* monoclinic InAl3AsPSb2 (Cm, No. 8): DFT-PBEsol Vickers hardness (empirical estimate) 4.497 GPa, longitudinal speed of sound in a polycrystal 4.815 km/s, transverse speed of sound in a polycrystal 2.633 km/s, elastic Debye temperature 293.8 K
* triclinic In3Ga2AlP2As4 (P1, No. 1): DFT-PBEsol Vickers hardness (empirical estimate) 5.215 GPa, longitudinal speed of sound in a polycrystal 4.750 km/s, transverse speed of sound in a polycrystal 2.638 km/s, elastic Debye temperature 301.9 K
* orthorhombic Ga2Al2PSbAs2 (Fmm2, No. 42): DFT-PBEsol Vickers hardness (empirical estimate) 5.968 GPa, longitudinal speed of sound in a polycrystal 5.262 km/s, transverse speed of sound in a polycrystal 3.001 km/s, elastic Debye temperature 346.9 K
* orthorhombic Sn4SiGe5 (Imm2, No. 44): DFT-PBEsol Vickers hardness (empirical estimate) 4.717 GPa, longitudinal speed of sound in a polycrystal 4.277 km/s, transverse speed of sound in a polycrystal 2.423 km/s, elastic Debye temperature 267.3 K
* zinc-blende GaSb (F-43m): DFT-PBEsol Vickers hardness (empirical estimate) 4.681 GPa, longitudinal speed of sound in a polycrystal 4.091 km/s, transverse speed of sound in a polycrystal 2.359 km/s, elastic Debye temperature 255.2 K; vs expt.: Vickers hardness = 4.2 GPa (sphalerite), longitudinal speed of sound = 4.3 km/s, transverse speed of sound = 2.52 km/s, Debye temperature = 266 K
* orthorhombic Al3BSbAs3 (Amm2, No. 38): DFT-PBEsol Vickers hardness (empirical estimate) 6.784 GPa, longitudinal speed of sound in a polycrystal 5.693 km/s, transverse speed of sound in a polycrystal 3.274 km/s, elastic Debye temperature 388.1 K
* monoclinic Ga3BP4 (Cm, No. 8): DFT-r2SCAN Vickers hardness (empirical estimate) 10.29 GPa, longitudinal speed of sound in a polycrystal 6.900 km/s, transverse speed of sound in a polycrystal 4.137 km/s, elastic Debye temperature 520.6 K
* monoclinic In2Al3GaAs4P2 (Cm, No. 8): DFT-PBEsol Vickers hardness (empirical estimate) 5.493 GPa, longitudinal speed of sound in a polycrystal 5.207 km/s, transverse speed of sound in a polycrystal 2.894 km/s, elastic Debye temperature 334.4 K
* monoclinic B4AsP3 (Cm, No. 8): DFT-r2SCAN Vickers hardness (empirical estimate) 24.91 GPa, longitudinal speed of sound in a polycrystal 10.30 km/s, transverse speed of sound in a polycrystal 6.759 km/s, elastic Debye temperature 959.2 K
* orthorhombic Ga3AlSbP2N (Pmm2, No. 25): DFT-HSE06 Vickers hardness (empirical estimate) 8.021 GPa, longitudinal speed of sound in a polycrystal 5.799 km/s, transverse speed of sound in a polycrystal 3.353 km/s, elastic Debye temperature 414.8 K